Simulation summary

According to DD-r2SCANH, the point defect S(Cl) (site 1 of 2) in Rb4Cl3Br (I4/mmm) (1/15 substitution) (remark: doubtful: differences from other cells or methods may come from unequal k-meshes, smearings or other settings) has a largest spin moment on one atom of 0.514 μB. According to DFT-PBEsol, the (010) face of SrCuCo2F8 (Cmmm) (7.2 Å thick film) has a largest spin moment on one atom of 2.750 μB. According to DFT-r2SCAN, Mg2VI6 (P-31m) has a largest spin moment on one atom of 2.781 μB. According to HSE12s, wurtz-kesterite Ag2FeSiS4 has a largest spin moment on one atom of 3.523 μB. At the r2SCAN50 level, Gd3Cu3Sb4 (I-43d) shows a largest spin moment on one atom of 7.104 μB. According to DFT-HSE06, the (110) surface of YMnAu4 (P4/mmm) (5.0 Å film) has a largest spin moment on one atom of 4.639 μB. At the HISS level, the point defect v(Ti)[0] (site 2 of 3) in HfTi3VN5 (Cm) (30-site supercell) shows a largest spin moment on one atom of 1.947 μB. At the HSE12s level, VCdI4 (C2/m) shows a largest spin moment on one atom of 2.704 μB. According to DFT-HSE06, AgCo4MnSe8 (F-43m) has a largest spin moment on one atom of 4.296 μB. According to DFT-r2SCAN, the (11-20) face of PbSb2O6-type MnSb2O6 (10.4 Å thick film) has a largest spin moment on one atom of 4.435 μB. At the TASK level, Mn4SnO8 (C2/m) (remark: not the ground state) shows a largest spin moment on one atom of 3.891 μB. At the DFT-HSE06 level, the (100) face of Tl2MnSnTe4 (I-42m) (12.6 Å thick film) (remark: not the ground state) shows a largest spin moment on one atom of 4.652 μB. At the r2SCAN+rVV10 level, the (101) face of FeIn2Se4 (I-42m) (15.4 Å thick film) shows a largest spin moment on one atom of 3.435 μB. According to r2SCAN+D3(BJ)-ATM, W substituting for Mo (site 2 of 2) in Y3MoO6 (R-3) (1 in 4) has a largest spin moment on one atom of 1.977 μB. According to DFT-r2SCAN, the (100) face of EuTiO3Cl (C2/m) (9.3 Å thick film) has a largest spin moment on one atom of 6.049 μB. According to HSE12s, Rb2FeH4 (I4/mmm) has a largest spin moment on one atom of 2.127 μB. At the DFT-HSE06 level, BiRu2AlO6 (R3) shows a largest spin moment on one atom of 1.410 μB. At the DFT-PBEsol level, the (001) face of KSmF4 (Pnma) (15.3 Å thick film) shows a largest spin moment on one atom of 4.870 μB. According to DFT-PBEsol, GdVO4 (I41/amd) has a largest spin moment on one atom of 6.876 μB. According to DFT-r2SCAN, the point defect Mn(W) in hexagonal WO3 (P6/mmm) (with 16.7% manganese) has a largest spin moment on one atom of 2.324 μB. At the DFT-PBEsol level, the (100) surface of K2MnI5 (I4mm) (12.5 Å film) shows a largest spin moment on one atom of 3.817 μB. According to DFT-r2SCAN, the point defect Cr(Al) (6-fold site) in θ-Al2O3 (C2/m) (1/12 substitution) (remark: doubtful: differences from other cells or methods may come from unequal k-meshes, smearings or other settings) has a largest spin moment on one atom of 2.562 μB. At the DFT-r2SCAN level, ZnMnAsO (P4mm) shows a largest spin moment on one atom of 3.871 μB. According to DFT-PBEsol, the (311) face of L12-ordered CrPt3 (4.7 Å thick film) (remark: doubtful: the result may have an error that comes from the set-up or the analysis) has a largest spin moment on one atom of 2.614 μB. According to DFT-PBEsol, orthorhombic YCrO3 (remark: not the ground state) has a largest spin moment on one atom of 2.319 μB. Experimentally, YCrO3 (Pnma) has an ordered moment of 3 μB (orthorhombic perovskite, for Cr, neutron diffraction). At the DFT-r2SCAN level, Ba3FeSb2O6 (P-3m1) (remark: not the ground state) shows a largest spin moment on one atom of 3.696 μB. At the HISS level, the (110) surface of Cs2RuCl6 (Fm-3m) (7.2 Å film) shows a largest spin moment on one atom of 1.634 μB. At the TASK level, the point defect Lu(Ba) in scheelite-type BaWO4 (I41/a) (1/4 substitution) shows a largest spin moment on one atom of 0.529 μB. At the DFT-r2SCAN level, the point defect W(Sn) in Sr2SnO4 (Cmce) (1/4 substitution) (remark: doubtful) shows a largest spin moment on one atom of 1.026 μB. According to DFT-HSE06, Cs2RbMnO4 (Imm2) has a largest spin moment on one atom of 1.646 μB. At the DFT (LDA) level, an atomically thin sheet of MnGeCl4 (C2/m) (2-layer slab) shows a largest spin moment on one atom of 4.309 μB. At the DFT (LDA) level, elpasolite Rb2NaCrF6 shows a largest spin moment on one atom of 2.955 μB.